crystal, space group, system, functional, remark, result
gas-phase reaction AlH2(NMe2) → AlH(NMe2) + H, -, -, r²SCAN-D4//PBE0-D3(BJ), not checked against measurements, bond dissociation enthalpy (BDE) at 298 K 341.4 kJ/mol
low-density non-crystalline InGaZnO4 (mass density 5.24 g/cm³), -, "O atom (neighbours Ga at 1.91 Å (which has 4 O), Zn at 1.92 Å (4 O), Ga at 1.94 Å (4 O), Zn at 2.43 Å (4 O); 2.71 Å from the defect) at an O vacancy (charge +2; the missing O was bonded to 2 In and 2 Zn; nearest metals In at 2.0 Å, Zn at 2.2 Å, Zn at 2.3 Å, Ga at 3.4 Å and Ga at 3.8 Å)", LAK with a full core hole on r²SCAN geometries, such values missed their lab check; a learned potential made the glass; includes a lasting rearrangement of the glass, "O K-edge XANES onset shift (same atom, with defect minus without) -0.07 eV; O K-edge absorption centroid shift relative to the same atom without the defect -0.15 eV"
"OH-terminated α-cristobalite SiO2(101), 4.9 single SiOH/nm²", -, "reaction O-AlEt2* + H2O → O-AlEt(OH)* + C2H6 (co-reactant's ligand exchange; following O-H* + AlEt3 → O-AlEt2* + C2H6; the grafted Al is bonded to one O and one OH of the surface), 1.63 nm² cell", transition-state theory on ωB97M-V//r²SCAN+rVV10, r2SCAN+rVV10 missed its lab check on barriers, "common logarithm of the barrier-crossing frequency per free site, in s⁻¹, from the gas at 1 Torr and 200 °C 2.0; common logarithm of the barrier-crossing frequency per free site, in s⁻¹, from the gas at 1 Torr and 300 °C 1.9; common logarithm of the barrier-crossing frequency per free site, in s⁻¹, from the gas at 1 Torr and 400 °C 1.8; log10(k/s⁻¹) from the adsorbed state at 100 °C 1.4; log10(k/s⁻¹) from the adsorbed state at 200 °C 3.6; log10(k/s⁻¹) from the adsorbed state at 300 °C 5.1"
Sn at the bcc Mo Σ19 (116)[1-10] symmetric tilt boundary, -, "substituting on the most compressed Mo site, one solute atom per 0.61 nm²", DFT (r2SCAN), this method missed its lab check, impurity segregation energy with respect to the substitutional position in bulk Mo (negative = attractive) -0.38 eV
the gas-phase ligand exchange Pt(acac)2 + Si2H6 → PtH(acac) + CH3C(O)CHC(CH3)OSiH2SiH3, -, acac: acetylacetonate, transition-state theory with Eckart tunneling on ωB97M-V//ωB97X-D3(BJ), not checked against measurements, log10 of the high-pressure-limit rate constant (cm³ molecule⁻¹ s⁻¹) at 100 °C -27.3; log10 of the high-pressure-limit rate constant (cm³ molecule⁻¹ s⁻¹) at 200 °C -24.5; log10 of the high-pressure-limit rate constant (cm³ molecule⁻¹ s⁻¹) at 300 °C -22.6; log10 of the high-pressure-limit rate constant (cm³ molecule⁻¹ s⁻¹) at 400 °C -21.3
dissociation of adsorbed COH into adsorbed CO and H on Mo/N-terminated β-Mo2N(001), -, -, r²SCAN+rVV10//rev-vdW-DF2, the same calculation in rev-vdW-DF2 missed its lab check, "forward barrier E_a,fwd, referenced to the adsorbed reactant 1.05 eV"
the reaction CCHCHCHCHC* + O* → CCHCHCCHC* + OH* on Ru(0001), -, -, RPBE//rev-vdW-DF2, not checked against measurements, "surface reaction energy ΔE, each adsorbate in its own cell 0.48 eV"
β-Si3N4, P63/m, "P on Si's site, charge -2, spin 1/2, about C1 symmetry, nucleus: Si with 4 N at 1.73 to 1.74 Å, 5.55 Å from the atom with the most spin", hybrid DFT (HSE06), this charge is never the stable one; the isotropic part lacks core polarization, smallest-magnitude principal value of the ²⁹Si hyperfine tensor -5.31 MHz; ²⁹Si hyperfine parameter A_2 (principal values ordered by magnitude) -5.41 MHz; largest-magnitude principal value of the ²⁹Si hyperfine tensor -5.94 MHz
clean Ru(0001) vs. amorphous HfO2 with 6.7 OH/nm², -, "initial uptake of dichlorobis(cyclopentadienyl)hafnium after the inhibitor bis(dimethylamino)dimethylsilane (100 Pa; a full layer wherever it stays), precursor at 10 Pa", transition-state theory on r²SCAN+rVV10 (no better than guessing on published processes), "this method missed its lab check on sticking probabilities; first steps on ideal surfaces, not a film's selectivity; one patch of a glass that a learned potential made; the limits are for a further step that takes 1 s or no time; this approach missed its lab check on selectivity; uptake on HfO2 is rough; uptake on Ru(0001) is rough", lower bound on the orders of magnitude by which uptake is faster on Ru(0001) than on HfO2 at 150 °C 3.0; lower bound on the orders of magnitude by which uptake is faster on Ru(0001) than on HfO2 at 250 °C 1.9; lower bound on the orders of magnitude by which uptake is faster on Ru(0001) than on HfO2 at 350 °C 1.1; upper limit of log10 of the uptake rate on Ru(0001) over that on HfO2 at 150 °C 5.7; upper limit of log10 of the uptake rate on Ru(0001) over that on HfO2 at 250 °C 3.9; upper limit of log10 of the uptake rate on Ru(0001) over that on HfO2 at 350 °C 2.7
"wurtzite GaN with Sc on 25% of the cation sites, with the dopants confined to every second basal plane", -, "stress-free, Ga36Sc12N48 cell, single domain", r²SCAN+rVV10, this method missed its lab check, "piezoelectric charge constant d33 6.2 pm/V; piezoelectric charge constant d31 -2.6 pm/V; piezoelectric charge constant d15 -4.3 pm/V; thin-film piezoelectric coefficient d33,f along c, substrate-clamped 4.07 pm/V"
a-TiO2 with a surface OH coverage of 4.1 per nm², -, "MoO2Cl2 adsorbed on a full inhibitor layer of 3-hexyne (bound by hexyne + H* → C6H11*; 2.7 per nm²), less one molecule per cell,, 1.46 nm² cell", r²SCAN+rVV10, one patch of a glass that a learned potential made, "minimum interatomic distance between Mo of the adsorbed molecule and O of the substrate surface 2.18 Å; minimum interatomic distance between O of the adsorbed molecule and Ti of the substrate surface 2.07 Å; Δz of the precursor's Mo from the undisturbed layer's top heavy atom, positive above it -1.6 Å; Bader charge of the adsorbate -0.10 e"
Rh(111) (clean surface), -, "Cl atom (bonded to Ti, and to 2 Rh of the surface; one of 2 alike) of intact adsorbed TiCl4, coverage 1.01 per nm²", r²SCAN ΔSCF on r²SCAN+rVV10 geometries, "its lab check passed, but had no case like this", "Cl 2p3/2 binding energy (referenced to the Fermi level, calibrated to one measured line) 198.70 eV"
reaction 16 TiAl(s) + TiCpCl3(g) → 8 TiAl2(s) + 3/2 TiCl2(s) + 5/2 TiH2(s) + 5 TiC(s), -, -, rev-vdW-DF2, "this method missed its lab check, putting depositions too far uphill", "electronic energy change of the reaction, ΔE -11.96 eV; ΔG_rxn (200 °C, each gas at 1 bar) -10.65 eV; ΔG_rxn (300 °C, each gas at 1 bar) -10.29 eV; ΔG_rxn (400 °C, each gas at 1 bar) -9.93 eV"
BaZrO3 crystallized in a perovskite lattice, -, "(001) film at 0% biaxial strain, space group I4/mcm", r²SCAN+rVV10, not checked against measurements; its symmetry isn't settled, effective number of nearest neighbors around Zr 6; largest zirconium shift from the ideal position 0.00 Å; largest oxygen shift from the ideal position 0.09 Å
non-crystalline In–Ga–Zn oxide with [In]:[Ga]:[Zn] = 1:3:2, -, "O atom (bonded to 1 Ga and 2 Zn; 3.78 Å from the defect) at an O vacancy holding one H (charge +1; as H on metal; the missing O was bonded to 2 Ga and 1 Zn; nearest metals Ga at 2.0 Å, Ga at 2.0 Å, Zn at 2.9 Å, Ga at 3.2 Å and Ga at 3.3 Å)", HSE06 on r²SCAN geometries, such values missed their lab check; a learned potential made the glass, ¹⁷O quadrupolar coupling constant C_Q 5.35 MHz
N_O defect in a-In-Ga-Zn-O with a cation ratio of In:Ga:Zn = 1:4:1, -, "at an O site originally bonded to Ga at 1.80 Å, Ga at 1.81 Å, Ga at 2.03 Å, Fermi level at the conduction band minimum, against ½N2 and ½O2", hybrid DFT (HSE06), "a learned potential made the glass; not checked against measurements, and a related check on crystals missed; one site in one model", E^f (q = -1) 4.13 eV
gaseous Sn(OMe)⁻, -, "triplet, anion of: methoxotin", B2GP-PLYP-D3(BJ)//ωB97X-D3(BJ), "the singlet is spin-contaminated, so the true gap is probably about twice this", ΔE_elec(singlet − triplet) 0.21 eV
baddeleyite (ZrO2), -, "H-H pair (H_{i}–H_{i}), charge -1, spin 1/2, about C1 symmetry, nucleus: Zr with 7 O at 2.04 to 2.31 Å, 4.01 Å from the atom with the most spin", PBEsol on HSE06 geometries, this charge is never the stable one, atomic spin population (Voronoi partitioning) 0.032 electrons
polar orthorhombic (Pca21) ZrO2 with Gd on 12.5% of the cation sites and compensating vacancies on 3.12% of the O sites, -, "stress-free, one quasi-random Zr28Gd4O62 cell", r²SCAN+rVV10, not checked against measurements; a more distorted form of the stress-free polar phase is lower, "Hill average of the bulk modulus, K_H 206 GPa; G_VRH 88 GPa"
amorphous silicon oxycarbide with 9% C and no H (modelled as Si42C10O64), -, "one HF molecule, at one cell's lowest site, centred 2.61 Å from the nearest atom of the undisturbed glass, closest contact H to O 1.69 Å", r²SCAN on r²SCAN+rVV10 geometries, "not checked against measurements; the glass is a bond-switching model; for the intact gas, which may also react with the glass", E(host + dissolved gas) − E(host) − E(free gas) -0.38 eV
pair of neutral Zn and Cd atoms in vacuum, -, "lowest electronic state found, relative to the separate atoms", scalar-relativistic r²SCAN, not checked against measurements, V(r = 2.4 Å) 0.402 eV; V(r = 2.6 Å) 0.111 eV; V(r = 2.8 Å) -0.014 eV; V(r = 3 Å) -0.060 eV
clean α-Al2O3(0001) surface, -, "ordered monolayer of the carboxylic acid C11H5F17O2 (R-COOH → RCOO* + H*, R = 1H,1H,2H,2H-perfluorodecyl, H* on a surface anion), 3.41 molecules per nm², 2 per cell", BEEF-vdW on rev-vdW-DF2 geometries, not checked against measurements; includes a rearrangement of the surface, energy change per molecule on reaction of the gas with the uncoated surface (negative if energy is released) -2.99 eV
"Ti:ZrO2 in the antipolar Pbca phase, 6.25 cation% Ti", -, "clamped to the polar phase's (111) plane at +3% biaxial strain, in its own lowest orientation, one quasi-random Zr30Ti2O64 cell", r²SCAN+rVV10, not checked against measurements, shortest cell edge in the pseudocubic setting 5.087 Å; intermediate-length cell edge in the pseudocubic setting 5.128 Å; longest pseudocubic lattice constant 5.315 Å
"W(NtBu)2(NMe2)2 adsorbed on fluorinated monoclinic HfO2(-111), with 18.3 F per nm²", -, "coverage 0.57 per nm², intact", r²SCAN+rVV10, "the surface is metastable, as it has a lower form; a bond of the surface opens", net charge of the adsorbed species by Bader partitioning 0.36 e; adsorbate-induced shift of the vacuum level -2.45 eV
the gas-phase dissociative ionization e⁻ + NbCl5 → NbCl4⁺ + Cl + 2 e⁻, -, -, PBE0-D3(BJ)//ωB97X-D3(BJ), not checked against measurements, thermodynamic energy threshold E_thr at 0 K 10.66 eV
diamond cubic Si, -, "N-C pair (N_{i}–C_{i}), charge -1, Cs symmetry, local vibrational mode: the 3rd highest of 6", DFT (r2SCAN), -, wave number within the harmonic approximation 805 cm-1; harmonic frequency calculated in the 64-atom host supercell with one k-point 812 cm-1; harmonic LVM frequency (defect carbon as ¹³C instead of ¹²C) 783 cm-1; ω_harm (²⁸Si → ³⁰Si at one Si 1.77 Å from defect N) 800 cm-1
non-polar orthorhombic (Pbcn) HfO2 with uncompensated vacancies on 1.56% of the O sites, -, "stress-free, Hf32O63 cell", r²SCAN+rVV10, -, volume per cation site 36.30 Å3
SiH3Br on Si-terminated C54-TiSi2(111), -, -, detailed balance with unit sticking on r²SCAN+rVV10//rev-vdW-DF2, "the same calculation in rev-vdW-DF2 missed its lab check on binding energies; a pose with a barely broken bond is lower; some starts fell apart, so it may be short-lived", log10 of the rate constant for desorption in s⁻¹ at 200 °C 12.4; log10 of the rate constant for desorption in s⁻¹ at 300 °C 12.7; log10 of the rate constant for desorption in s⁻¹ at 400 °C 13.0
regular Hf-O bond near the interface of amorphous HfO2 on monolayer MoS2, -, "2.1 Å into the amorphous HfO2 from interface 1, total charge 0, reaction: Hf-O + H2 → Hf-H + H-O", HSE06+D3(BJ), one path at one site in one model; not checked against measurements, forward reaction barrier 0.65 eV; energy of the transition state relative to the final state 0.24 eV; total-energy change from initial to final state 0.41 eV
4H-SiC(0001):H (one H on every first-layer Si), -, "Cl atom (in Cl3Hf; bonded to Hf; Cl-Hf 2.29 Å; one of 2 alike) of the adsorbed product of the step Si-H* + HfCl4 → Si-HfCl3* + HCl, coverage 1.02 per nm²", PBEsol ΔSCF on r²SCAN+rVV10 geometries, "its lab check passed, but had no case like this; the product may have lower forms", BE(Cl 2p3/2) relative to E_vac of the surface prior to adsorption (single-line experimental calibration) 204.58 eV
iPrOH adsorbed on bare Ir(111), -, "coverage 0.98 per nm², intact", r²SCAN+rVV10, this method missed its lab check, E_ads (negative for stable adsorption) -1.03 eV
aqueous half-reaction [Sn(OH)(H2O)5]³⁺ + 2 e⁻ ⇌ [Sn(OH)(H2O)3]⁺ + 2 H2O, -, -, PBE0-D3(BJ)/SMD//B3LYP-D4 with 12 explicit outer waters, the method's mean absolute error on like measurements is 0.19 V, standard reduction potential E° versus the standard hydrogen electrode 0.30 V